{"compound": "SnPbMg₂Te₄", "space_group": "P2/m", "method": "PET-OMat-S (machine-learned potential)", "volume [Å³ per atom]": 30.4}
{"compound": "Mn₂O₃", "space_group": "Ia3̄", "method": "SevenNet-0 (machine-learned potential)", "lowest optical phonon at the zone centre (negative if imaginary) [cm⁻¹]": -139.8}